- Pb2SSe2Te (P3m1): SCAN+rVV10 near-Fermi-level density of states (DOS, window half-width ≈ 0.2 eV) 0.156 states/eV per atom
- Y2SiSe (I41/amd): HSE06 near-Fermi-level density of states (DOS, window half-width ≈ 0.2 eV) 0.099 states/eV per atom